{"formula": "GaSb₃Se₃Te₃", "sg": "No. 8", "case": "in the unit cell of ScSb₃Se₃Te₃", "xc": "PBE+D3(BJ)", "average nearest-neighbor distance [Å]": 2.665, "average distance from the Ga site to its 5 nearest neighbors [Å]": 2.770}
{"formula": "MoN (molybdenum mononitride)", "sg": "No. 194", "xc": "r2SCAN", "remark": "doubtful: it includes the strain energy of another functional's geometry", "relative energy vs. the P63mc polymorph [meV/atom]": 6.49}